Calculated properties

* hexagonal La2O3 (P-3m1), N on O's site next to a vacancy of La, charge +1, spin 1/2, on the O site with 4 La at a mean 2.39 Å, about C1 symmetry, nucleus: La with 7 O at 2.35 to 2.68 Å and 1 N at 3.24 Å, 3.24 Å from the atom with the most spin: PBEsol on HSE06 geometries (remark: the isotropic part lacks core polarization) ¹³⁹La Fermi contact hyperfine coupling 1.28 MHz, ¹³⁹La dipolar hyperfine term A_dip (A∥ = A_iso + 2A_dip) 1.42 MHz